First-principles data

tetragonal Ag2CoSiTe4 (I-4) | PET-OMat-S (machine-learned potential) (remark: not the ground state) | energy of formation: -0.03 eV per atom
tetragonal Li8Zn (I4/mmm) | SCAN (remark: doubtful: the k-mesh, or the interpolation on it, may be too coarse) | density of states within about 0.2 eV of the Fermi level: 0.391 states/eV per atom
tetragonal In2SnS (I-42d) | r2SCAN | lattice constant a: 6.235 Å | lattice constant c: 12.79 Å | density: 5.080 g/cm³ | mean distance to the nearest neighbour: 2.696 Å | shortest distance from Sn to its first shell of neighbours: 2.783 Å | longest distance from Sn to its first shell of neighbours: 2.783 Å
Ca2NCl (R-3m), +3% shear strain between [1-100] and [11-20] | TPSS (remark: doubtful) | hole mass (harmonic mean over directions): 2.295 m_e